Ge2NiCl6 (space group P-3) / r²SCAN+rVV10 / ΔEf -0.96 eV per atom
MgWSe4 (space group C2/c) / DFT (LDA) (remark: doubtful: it includes the strain energy of another functional's geometry) / ΔEf -0.42 eV per atom
Ta2FeCoNi4 (space group Cmmm) / vdW-DF-cx (remark: doubtful: it includes the strain energy of another functional's geometry) / ΔEf -0.28 eV per atom
Mg4Zn2GeO8 (space group I4/mmm) / DFT-PBEsol / ΔEf -2.22 eV per atom
Sc3Zn2Cd (space group P4/mmm) / DFT-HSE06 (remark: doubtful: it includes the strain energy of another functional's geometry) / ΔEf -0.38 eV per atom
Na2Li2SrP2 (space group R-3m) / DFT (LDA) / ΔEf -0.73 eV per atom
Sc4As3Te (space group Cmmm) / DFT-HSE06 / ΔEf -1.56 eV per atom
Rb2RuClBr5 (space group I4mm) / DFT-HSE06 / ΔEf -1.22 eV per atom
Ba4Tl3InAs4 (space group Cm) / DFT (LDA) (remark: doubtful: it includes the strain energy of another functional's geometry) / ΔEf -0.77 eV per atom
Zr2SSe2Te (space group P3m1) / rev-vdW-DF2 / ΔEf -1.35 eV per atom
AuInSSe (space group I212121) / optB88-vdW / ΔEf -0.32 eV per atom
Au3Pd2In (space group P-6m2) / DFT (LDA) / ΔEf -0.13 eV per atom